When C on O's site next to Cl on O's site in alpha-Al2O3 (space group R-3c) (charge 0, spin 1/2, about C1 symmetry) is calculated with PBEsol on HSE06 geometries, the combined contribution of all aluminum atoms to the net spin magnetisation is 0.10 electrons, the combined contribution of all carbon atoms to the net spin magnetisation is 0.69 electrons, the combined contribution of all chlorine atoms to the net spin magnetisation is 0.07 electrons and the combined contribution of all oxygen atoms to the net spin magnetisation is 0.14 electrons. We ran HSE06 on the H$_\text{i}$-Li$_\text{Al}$ complex in 2H-aluminum nitride (Q = 0, S = 1/2, point group ~Cs) and found that its combined contribution of all aluminum atoms to the net spin magnetisation is 0.00 electrons, its combined contribution of all hydrogen atoms to the net spin magnetisation is 0.00 electrons, its combined contribution of all lithium atoms to the net spin magnetisation is 0.04 electrons and its combined contribution of all nitrogen atoms to the net spin magnetisation is 0.96 electrons.